Simulation summary

non-crystalline InGaZnO4 formed by cooling at 270 kelvin per picosecond, O atom (bonded to 1 Ga and 2 Zn; 3.07 Å from the defect) at interstitial H (charge +1; as a hydroxyl; nearest metals Zn at 2.6 Å, Ga at 2.7 Å, In at 2.7 Å, Zn at 2.7 Å and Zn at 2.8 Å) by r2SCAN (remark: such values missed their lab check; a learned potential made the glass) => quadrupole coupling C_Q of ¹⁷O 5.22 MHz, field-gradient asymmetry η 0.82
amorphous In-Ga-Zn oxide (In:Ga:Zn = 3:2:1), O atom (bonded to 1 In and 2 Ga; 2.97 Å from the defect) at interstitial H (charge +1; as a hydroxyl; nearest metals Ga at 2.4 Å, Ga at 2.7 Å, In at 2.8 Å, Ga at 3.1 Å and Ga at 3.4 Å) by HSE06 on r²SCAN geometries (remark: such values missed their lab check; a learned potential made the glass) => quadrupole coupling C_Q of ¹⁷O 6.25 MHz
amorphous In-Zn mixed oxide with a molar In-to-Zn ratio of 2:1, O atom (bonded to 2 In and 2 Zn at 1.95 to 2.21 Å), no defects, quench #1 by r2SCAN (remark: such values missed their lab check; a learned potential made the glass; the sign means little, as η is near 1) => quadrupole coupling C_Q of ¹⁷O 1.34 MHz, field-gradient asymmetry η 0.95
amorphous indium gallium zinc oxide with an atomic ratio of In:Ga:Zn = 1:1:2, O atom (bonded to 2 In and 1 Ga; 3.22 Å from the defect) at an O vacancy (charge 0; the missing O was bonded to 1 In, 1 Ga and 2 Zn; nearest metals In at 1.5 Å, Zn at 2.2 Å, Zn at 2.3 Å, Ga at 2.7 Å and Zn at 3.5 Å) by HSE06 on r²SCAN geometries (remark: such values missed their lab check; a learned potential made the glass) => quadrupole coupling C_Q of ¹⁷O -4.52 MHz
amorphous indium gallium zinc oxide with an atomic ratio of In:Ga:Zn = 1:1:4, O atom (neighbours Ga at 1.92 Å (which has 4 O), Zn at 1.94 Å (4 O), Zn at 1.99 Å (4 O), Zn at 2.06 Å (4 O); 2.96 Å from the defect) at interstitial H (charge -1; as H on metal; nearest metals Zn at 1.7 Å, In at 2.0 Å, Zn at 2.4 Å, Zn at 3.1 Å and Ga at 3.3 Å) by r2SCAN (remark: such values missed their lab check; a learned potential made the glass; usually not the lowest form at this charge) => quadrupole coupling C_Q of ¹⁷O 0.94 MHz, field-gradient asymmetry η 0.73
amorphous indium gallium zinc oxide with an atomic ratio of In:Ga:Zn = 1:3:6, O atom (bonded to 2 Ga and 1 Zn; 3.97 Å from the defect) at interstitial H (charge +1; as a hydroxyl; nearest metals Zn at 2.4 Å, Zn at 2.5 Å, Zn at 2.6 Å, Zn at 2.8 Å and Zn at 2.9 Å) by LAK on r²SCAN geometries (remark: such values missed their lab check; a learned potential made the glass; includes a lasting rearrangement of the glass) => quadrupole coupling C_Q of ¹⁷O 4.80 MHz
amorphous indium gallium zinc oxide with an atomic ratio of In:Ga:Zn = 3:1:1, O atom (bonded to 2 In and 1 Ga at 1.84 to 2.23 Å), no defects, quench #3 by r2SCAN (remark: such values missed their lab check; a learned potential made the glass) => quadrupole coupling C_Q of ¹⁷O 5.96 MHz, field-gradient asymmetry η 0.53
amorphous indium gallium zinc oxide with an atomic ratio of In:Ga:Zn = 2:1:2, O atom (bonded to 2 In and 1 Zn; 3.55 Å from the defect) at an O vacancy holding one H (charge -1; as H on metal; the missing O was bonded to 3 In and 1 Ga; nearest metals Ga at 1.6 Å, In at 2.2 Å, In at 2.4 Å, In at 2.5 Å and Ga at 3.4 Å) by HSE06 on r²SCAN geometries (remark: such values missed their lab check; a learned potential made the glass; the structure isn't a minimum in HSE06; it may ionize in a larger cell; metals trap two of the electrons, and in HSE06 such forms are almost never as stable as charge +1) => quadrupole coupling C_Q of ¹⁷O 5.44 MHz